Within HSE06 on r2SCAN geometries, an In atom (bonded to 6 O; 3.59 Å from the defect) at interstitial H (charge -1; as H on metal; nearest metals Zn at 1.6 Å, In at 1.8 Å, Ga at 2.5 Å, Zn at 3.0 Å and In at 3.2 Å) in a-InGaZnO4 obtained at a quenching rate of 270 K ps⁻¹ (remark: such values missed their lab check, which had only other elements; a learned potential made the glass; usually not the lowest form at this charge) is found to have a ¹¹⁵In nuclear quadrupole coupling constant (C_Q) of -264 MHz.